DFT results

| Compound | Space group | Theory | Result |
|---|---|---|---|
| BaGa2GeO6 | C2/c | r²SCAN | nearest neighbours (Ge–O) 1.73 Å; nearest neighbours (Ga–O) 1.84 Å; nearest neighbours (Ba–O) 2.59 Å |
| RbSnS2O8 | P-3 | r²SCAN | nearest neighbours (S–O) 1.45 Å; nearest neighbours (Sn–O) 2.23 Å; nearest neighbours (Rb–O) 3.03 Å |
| Pu2HgF7 | Cmmm | r²SCAN | nearest neighbours (Pu–F) 2.24 Å; nearest neighbours (Hg–F) 3.27 Å |
| Pd2MgSc | P4/mmm | r²SCAN | nearest neighbours (Mg–Pd) 2.79 Å; nearest neighbours (Sc–Pd) 2.81 Å |